We ran LDA on CdNiS2 (space group P3m1) (remark: doubtful: it relaxed to a cell whose proportions differ from the given one's by over 8%) and found that its net spin moment is 0.00 μB per atom. We ran MACE-MPA-0+D3(BJ) (machine-learned potential) on TiCl4 (space group P2/c) and found that its heat of formation is -1.76 eV/atom. When a freestanding sheet of Ga1 S1 is calculated with HSE06@PBE, the calculated min. direct gap is 3.601 eV. When Mn2SbAs (space group P-6m2) (3 + 3 superlattice) is calculated with PBEsol, the theoretical density is 7.604 g/cm3, the ⟨dNN⟩ is 2.547 Å, the unit cell dimension a is 3.743 Å, the c is 16.55 Å, the average distance from Sb to its 6 nearest neighbors is 2.616 Å and the average distance from As to its 6 nearest neighbors is 2.514 Å. We ran PBEsol on monoclinic As2 Ga4 P1 Sb1 (space group Pm, #6) (1/1 superlattice) and found that its heat of formation is -0.24 eV/atom. We ran PBE on monoclinic Cd3 S2 Se1 Te1 Zn1 (space group Pm, #6) (2/2 superlattice) and found that its average distance from Se to its 4 nearest neighbors is 2.621 Å and its average distance from Te to its 4 nearest neighbors is 2.748 Å. We ran PBEsol on trigonal Ge2 Pb1 Si1 (space group P3m1, #156) and found that its theoretical density is 6.071 g/cm3, its ⟨dNN⟩ is 2.491 Å, its unit cell dimension a is 4.168 Å, its c is 6.918 Å and its average distance from Pb to its 4 nearest neighbors is 2.640 Å. We ran HSE06@PBE on Cs2MgCdBr6 (space group P-6m2) (2 + 2 superlattice) and found that its calculated energy gap is 4.40 eV. When hexagonal ordered NiSb0.5As0.5 (space group P-6m2, #187) is calculated with r²SCAN, the calculated energy gap is 0.00 eV. We ran AM05 on TiNbSiGe (space group Pmm2) and found that its V/N is 15.5 Å³ per atom. We ran r2SCAN+rVV10 on monoclinic Se4 Sn1 Zr1 (space group C2/m, #12) and found that its DOS within ~0.4 eV of EF is 0.172 states/eV per atom. When hexagonal Lu1 Zr1 (space group P-6m2, #187) (1/1 superlattice) is calculated with PBE, the DOS within ~0.4 eV of EF is 1.303 states/eV per atom. We ran PBEsol on trigonal ordered CdS0.5Te0.5 (space group P3m1, #156) and found that its heat of formation is -0.45 eV/atom. We ran PBEsol on monoclinic Al1 Ga2 In1 Sb4 (space group Pc, #7) (2/2 superlattice) and found that its calculated energy gap is 0.00 eV. When Cs2Cd2Br3Cl3 (space group R-3m) (1 + 1 superlattice) is calculated with PET-MAD-S 1.6 (machine-learned potential), the shear modulus (VRH average) is 15.45 GPa, the polycrystalline Young's modulus (Hill) is 39.61 GPa, the νH is 0.282, the longitudinal wave velocity of the polycrystalline aggregate is 3.390 km s⁻¹, the polycrystalline transverse sound velocity is 1.869 km s⁻¹ and the elastic-constant Debye temperature TD is 196.5 K. When tetragonal Ca1 F4 I4 Pb1 Sn2 (space group P4mm, #99) (1/1 superlattice) is calculated with LDA (remark: doubtful: it includes the strain energy of another functional's geometry), the heat of formation is -2.01 eV/atom.